DFT results

Within LAK on r²SCAN geometries, InGaZnO₄ in the R3m structure with 25% Hf occupancy of the In positions (dopant density 3.1×10²¹ cm⁻³) (ordered uncharged dopants in a crystal with separate gallium and zinc layers, r2SCAN-optimized lattice of the undoped material, spin-orbit effects ignored) (remark: not checked against measurements) is found to have an EF − EC of 1.810 eV.
Within LAK on r²SCAN geometries, a hydroxyl's O at an O vacancy holding two H (charge +2) in InGaZnO₄ quenched into the amorphous state at 3 K ps⁻¹ (remark: such values missed their lab check; a learned potential made the glass; some sites include a lasting rearrangement of the glass) is found to have a mean absolute ¹⁷O NQCC (C_Q) of 7 oxygen sites of 5.74 MHz, a minimum magnitude of the ¹⁷O quadrupolar coupling constant C_Q over 7 sites of 4.30 MHz, a ¹⁷O C_Q magnitude (max of 7 sites) of 7.09 MHz and a 1σ scatter of absolute ¹⁷O C_Q values over 7 sites of 0.85 MHz.
Within r²SCAN+rVV10, Hf₀.₅Zr₀.₅O₂:(Nb,N) in the polar Pca2₁ phase, 6.25% cation-site Nb and 3.12% anion-site N (mechanically free, single Hf₁₅Zr₁₅Nb₂O₆₂N₂ SQS, monodomain, long axis as 1, polarization as 3, sign of P taken from the fluorite reference) (remark: not checked against measurements) is found to have a C11 of 380 GPa, a C22 of 402 GPa, a C33 of 397 GPa, a C23 of 131 GPa, a C13 of 111 GPa and a C12 of 143 GPa.
The reaction [C5H7O2]* + MoOCl4 → Cl* + [C5H7O2]MoOCl3* at a full inhibitor layer of acetylacetone (enol) (bound by Hacac → C5H7O2* + ½ H2; 2.7 per nm²) on clean W(110) (slab cell with a surface area of 1.48 nm²) was studied in r²SCAN+rVV10 (remark: not checked against measurements; other bonds change too; the top may be a constrained point on the way into the layer), where its energy of the transition state with respect to the separated reactants equals -1.25 eV.
clean OsAl(110) surface (CsCl-type structure) ((1×1) surface cell) was studied in DFT-r2SCAN (remark: the bare face reconstructs in a wider cell), where its surface interlayer relaxation Δd12/d0 (negative for contraction) equals 0.1 %.
the HF-promoted aqueous hydrolysis of Si(OH)₃-F at the Si-F bond (3 additional explicit water molecules, 1 M etchant, associative mechanism) was studied in LC-ωPBE-D3(BJ)/SMD//B3LYP-D4 (remark: this method missed its lab check; the change with temperature is unreliable), where its decadic logarithm of the Eyring–Polanyi rate per bond in s⁻¹ at 80 °C with etchant at 1 mol dm⁻³ equals -0.2.
Within r²SCAN+rVV10//rev-vdW-DF2, an overlayer of NH₂ on Si-terminated NbSi₂(10-12) (lateral cell area: 1.53 nm²) (remark: not checked against measurements; the surface itself rearranges; at best metastable in rev-vdW-DF2; may be far too high, as forms that rebuild the surface were set aside) is found to have a ΔEf per adsorbate at 14.3 nm^-2 vs. NH₃(g) and H₂(g), mean of -0.36 eV.
Si₃Ge (P-4m2) with a substitutional N concentration of 7.5×10²⁰/cm³ (6.25% of Ge lattice sites) (ordered alloy, periodic array of neutral dopants, at the undoped r2SCAN lattice, site symmetry m, no spin-orbit coupling) was studied in DFT-r2SCAN (remark: not checked against measurements; another form is close in energy, and other methods may prefer it; one dopant per cell can't show mixed charge states), where its number of free carriers per dopant atom in the host bands equals 0.00.
Within ωB97M-V//ωB97X-D3(BJ), the reaction SbCl₃(NH₃)(g) → SbCl₃(g) + NH₃(g) (remark: not checked against measurements) is found to have a D_0 of 0.41 eV.
The reaction Ru(CO)3(tmm·H)* + H2 → RuH(CO)3(tmm·H)* + H* (with that H on an atom that held the fragment, and then RuC7H8O3 leaves to the gas) on amorphous TiO₂ (4.1 OH per nm²) with Ru(tmm)(CO)₃ chemisorbed as O-Ru(CO)₃(tmm·H)* via H transfer from O-H* to the tmm ligand (A = 1.46 nm², P = 10 Pa) was studied in transition-state theory on optB88-vdW//r²SCAN+rVV10 (remark: not checked against measurements; one patch of a glass that a learned potential made), where its kB T² d ln k_des/dT for the gaseous product at 250 °C equals 0.94 eV and its decadic logarithm of the rate constant for release of the gaseous product from the surface in s⁻¹ at 250 °C equals 9.5.
Within PBE0-D3(BJ)/SMD//B3LYP-D4, water-induced Si–Cl scission in SiCl(OH)₂-Cl under aqueous conditions (3 additional explicit water molecules, pure water, associative mechanism) (remark: this method missed its lab check; the change with temperature is unreliable) is found to have a log₁₀(k_TST/s⁻¹) per bond (pure H₂O, 80 °C) of 5.6 and a log₁₀(k_TST/s⁻¹) per bond (pure H₂O, 160 °C) of 5.5.
a dangling bond on a Ga atom back-bonded to two As and one O, near the interface between Al₂O₃ and GaAs(001) terminated by Ga (0.8 Å into the GaAs from interface 1, the upper cation-terminated (001) face of GaAs against Al2O3, total charge +1, reaction: Ga-H → bare Ga + H in a nearby bond) was studied in HISS (remark: one path at one site in one model; the bonds that change differ from those named; the products have a lower arrangement; not checked against measurements), where its energy of the final state relative to the neutral passivated site alone and a hole at the valence edge of GaAs equals 1.02 eV.